{"formula": "trigonal AsIn2P", "sg": "P3m1", "case": "neutral V_As (site 3 of 4), 48-atom supercell", "xc": "r2SCAN+D3(BJ)-ATM", "remark": "doubtful", "net spin moment of the cell [μB]": 0.973}